Simulation summary

## BaCoPdAs2 (I-4m2)
PW91 results
remark: not the ground state
N(E) within ~0.2 eV of EF: 0.739 states/eV per atom
spin polarization P close to the Fermi level: -3.14 %

## AgCuGa2O4 (P-6m2, No. 187)
MACE-MPA-0 (machine-learned potential) results
ΔEf: -1.42 eV/atom

## InYTe3 (Cc)
LDA results
calculated lowest direct band-gap energy E_dir: 0.515 eV

## Gd2Ir15Au2 (R-3m, No. 166)
PBE+U results
a: 9.176 angstrom
lattice constant c: 13.14 angstrom

## PbSi4Ge5 (R3m)
PET-OMat-S (machine-learned potential) results
ΔEf: 0.13 eV/atom

## In2BSb3 (Imm2, No. 44), under uniaxial strain of +2.4% in the [001] direction
PET-MAD-S 1.6 (machine-learned potential) results
mean atomic volume: 28.5 A^3/atom

## Si5C3Ge2 (I-4m2, No. 119), biaxially strained by -0.8% in the (001) plane
GFN1-xTB (tight binding) results
calculated band gap: 0.00 eV

## HfTiZr2O8 (P-42m, No. 111), under uniaxial strain of +1.5% in the [001] direction
PBE results
remark: doubtful
mh* (harmonic average over directions): 2.671 m₀